First-principles data

Task: estimate the r2SCAN result for tetragonal intermetallic ScZrRuAl (P4mm).
Answer: imaginary part of the interband dielectric function at 0.5 eV 16, imaginary part of the interband dielectric function at 0.75 eV 32, imaginary part of the interband dielectric function at 1 eV 36, imaginary part of the interband dielectric function at 1.25 eV 36, imaginary part of the interband dielectric function at 1.5 eV 33 and imaginary part of the interband dielectric function at 2 eV 30

Q: What does r2SCAN give for 155Gd Mössbauer spectroscopy of trigonal GdCrSeO₆ (P3̄1c)?
A: The Gd isomer shift relative to the SmPd₃ source is 0.55 mm/s, the gadolinium nuclear quadrupole coupling e²Qq is -5.36 mm/s, the Gd-site V_zz is -12.2 ×10²¹ V/m² and the asymmetry parameter η of the Gd EFG tensor is 0.00.

Task: estimate the r2SCAN result for tetragonal intermetallic PdAg₄Au₅ (P4/mmm).
Answer: mean atomic volume 17.1 Å³ per atom

Q: What does r2SCAN+U+rVV10 give for monoclinic MoOCl₃ (molybdenum oxytrichloride) (P2₁/c)?
A: The conduction-band density-of-states effective mass is 15 m_0, the effective DOS N_c (T = 300 K) is 1.5e+21 cm⁻³, the CB1–CB2 separation within the CBM spin channel is 0.00 eV, the effective hole mass is 9.4 m_0, the DOS effective mass m*_DOS (holes) is 11 m_0 and the 300 K effective density of valence-band states N_V is 8.7e+20 cm⁻³.

Task: estimate the r2SCAN result for Sc3Zn2In4 (C2/m).
Answer: mean atomic volume 20.8 Å³ per atom

Q: What does r2SCAN give for tetragonal titanium palladium antimonide Ti₂Pd₉Sb (P4/mmm)?
A: The bulk modulus is 182 GPa.

Task: estimate the r2SCAN result for cubic intermetallic LiGdAuIn (F4̄3m).
Answer: magnetization M 0.00 μ_B/atom

Q: What does r2SCAN+rVV10 give for orthorhombic barium lead telluride Ba₂PbTe₃ (Immm)?
A: The conduction-band density-of-states effective mass is 1.1 m_0, the effective DOS N_c (T = 300 K) is 3e+19 cm⁻³, the splitting between the lowest and second-lowest conduction bands is 1.43 eV, the effective hole mass is 0.85 m_0, the DOS effective mass m*_DOS (holes) is 2.0 m_0 and the 300 K effective density of valence-band states N_V is 7.1e+19 cm⁻³.

Task: estimate the r2SCAN result for triclinic Ca(AsF₆)F (P1̄).
Answer: effective electron mass at 10° to the [011] direction 0.95 m_0, effective electron mass at 6° to the [111̄] direction 1.1 m_0 and electron eff. mass (22° off the (100) normal) 1.2 m_0

Task: estimate the r2SCAN result for tetragonal intermetallic SrMg₆Cu₂ (P4/mmm).
Answer: volume-specific absorption cross-section σ_abs/V of a small sphere in H₂O (400–700 nm) 12 μm²/μm³ and volume-specific absorption cross-section σ_abs/V of a small sphere in H₂O (700–1350 nm) 2.3 μm²/μm³

Task: estimate the r2SCAN result for Sc3Co2Ge3 (Cmcm).
Answer: calculated band gap E_g 0.00 eV

Task: estimate the r2SCAN result for cubic cobalt zirconium germanide Co₂ZrGe (Fm3̄m).
Answer: density of states at the Fermi level 0.18 per eV per atom

Task: estimate the r2SCAN result for tetragonal intermetallic Au₂TiAl (P4/mmm).
Answer: formation energy from the elements -0.44 eV atom⁻¹

Task: estimate the r2SCAN result for La2ZrIr4Ga3 (P-4m2).
Answer: mean Bader atomic volume of lanthanum 21.0 Å^3, mean Bader atomic volume of zirconium 14.5 Å^3, mean Bader atomic volume of iridium 24.6 Å^3 and mean Bader atomic volume of gallium 14.2 Å^3

Task: estimate the r2SCAN result for monoclinic lithium vanadium arsenide Li₇VAs₄ (C2/c).
Answer: vanadium 3d occupation number per atom 3.8, centre of gravity of the occupied V 3d states with respect to the top of the valence band -1.71 eV, arsenic 4s occupation number per atom 1.7, centre of gravity of the occupied As 4s states with respect to the top of the valence band -9.76 eV, arsenic 4p occupation number per atom 4.5 and centre of gravity of the occupied As 4p states with respect to the top of the valence band -1.61 eV

Task: estimate the r2SCAN result for SrCaGaGeN (P21/m).
Answer: N quadrupolar coupling constant C_Q (absolute value) 1.10 MHz and maximum nitrogen nuclear quadrupole resonance (NQR) frequency 1.07 MHz

Q: What does HSE06 give for monoclinic Cu₃(TeO₃)₂Br₂ (C2/m)?
A: The maximum absolute local magnetic moment on Cu (atomic-sphere integration) is 0.73 μB.

Q: What does r2SCAN give for orthorhombic copper aluminum silicide Cu₄AlSi (Cmcm)?
A: The Al-site V_zz is -2.29 ×10²¹ V/m², the asymmetry parameter η of the Al EFG tensor is 0.04, the Al quadrupolar coupling constant C_Q (absolute value) is 8.12 MHz, the maximum aluminum nuclear quadrupole resonance (NQR) frequency is 2.44 MHz, the Si-site V_zz is 2.14 ×10²¹ V/m² and the asymmetry parameter η of the Si EFG tensor is 0.59.

Task: estimate the r2SCAN result for trigonal NaLa(SO₄)₂·H₂O (P3₁21).
Answer: ρ_calc 3.30 g/cc

Q: What does r2SCAN+U shifted to the HSE06 gap give for monoclinic titanium vanadium oxide Ti₂V₂O₇ (C2/m)?
A: The static refractive index n(0) is 2.11, the clamped-ion dielectric permittivity ε(∞) is 4.43, the n(589 nm) is 2.18, the birefringence Δn at long wavelengths is 0.074, the birefringence (λ = 589 nm) is 0.095 and the constringence is 17.

Task: estimate the r2SCAN result for rhombohedral rubidium zinc platinum fluoride Rb₂Zn₃PtF₁₂ (R3̄m).
Answer: formation energy from the elements -2.44 eV atom⁻¹

Task: estimate the r2SCAN+rVV10 result for monoclinic scandium niobium sulfide ScNbS₄ (C2/m).
Answer: Re(ε) at 633 nm 9.1 and imaginary permittivity ε″ at 633 nm 16

Q: What does r2SCAN give for Ca2Ni3GaSi4 (P-4m2)?
A: The volume-specific absorption cross-section σ_abs/V of a small sphere in H₂O (400–700 nm) is 21 μm²/μm³ and the volume-specific absorption cross-section σ_abs/V of a small sphere in H₂O (700–1350 nm) is 7.3 μm²/μm³.

Q: What does r2SCAN give for monoclinic intermetallic RhIr₂Zn (C2/m)?
A: The rhodium 4d occupation number per atom is 8.3, the centre of gravity of the occupied Rh 4d states with respect to the Fermi energy is -2.96 eV, the iridium 5d occupation number per atom is 8.0, the centre of gravity of the occupied Ir 5d states with respect to the Fermi energy is -3.43 eV, the zinc 3d occupation number per atom is 10 and the centre of gravity of the occupied Zn 3d states with respect to the Fermi energy is -7.39 eV.

Q: What does HSE06 give for monoclinic RbCu₂(SO₄)₂(OH)·H₂O (Cm)?
A: The calculated minimum direct band gap is 4.14 eV.

Task: estimate the r2SCAN result for hexagonal erbium rhodium boride ErRh₃B₂ (P6/mmm).
Answer: hyperbolic window width 0.00 eV and absorptive part ε_2 of the interband dielectric function averaged from 800 to 2500 nm 32

Q: What does r2SCAN give for ScRu3Sn2 (P-3m1)?
A: The resistivity × MFP, worst axis is 52.7 ×10⁻¹⁶ Ω m².

Task: estimate the r2SCAN result for hexagonal intermetallic SrFe₂In₉ (P6/mmm) (remark: metallic, and in good metals electrons carry most of the heat).
Answer: ratio of bulk modulus to shear modulus 1.97, P-wave velocity V_P 3.41 km/s, transverse elastic wave velocity v_t 1.88 km/s, Debye-averaged speed of sound 2.09 km/s, characteristic Debye temperature Θ 216 K and lower limit of lattice thermal conductivity 0.48 W m-1 K-1

Q: What does r2SCAN+rVV10 give for monoclinic NH₄SbCl₆ (C2/c)?
A: The antimony 5p occupation number per atom is 1.4, the centre of gravity of the occupied Sb 5p states with respect to the top of the valence band is -3.95 eV, the chlorine 3p occupation number per atom is 5.4 and the centre of gravity of the occupied Cl 3p states with respect to the top of the valence band is -1.38 eV.

Task: estimate the r2SCAN result for tetragonal intermetallic LaAgIn₅ (P4/mmm).
Answer: bulk modulus 56 GPa

Q: What does r2SCAN give for orthorhombic intermetallic Ca₂RhIrZn (Imm2)?
A: The Zn-site V_zz is 9.37 ×10²¹ V/m², the asymmetry parameter η of the Zn EFG tensor is 0.67, the Zn quadrupolar coupling constant C_Q (absolute value) is 27.6 MHz and the maximum zinc nuclear quadrupole resonance (NQR) frequency is 7.73 MHz.

Q: What does HSE06 give for monoclinic silver plutonium oxide AgPu₂O₈ (C2/m)?
A: The calculated minimum direct band gap is 1.76 eV.